Computed values

[HISS] Mo₄TaW₄ [I4/mmm, No. 139]: calculated bandgap energy = 0.0 eV
[PBEsol] Br₃HfRb [P6₃/mmc, No. 194]: volume per atom = 30 A^3/atom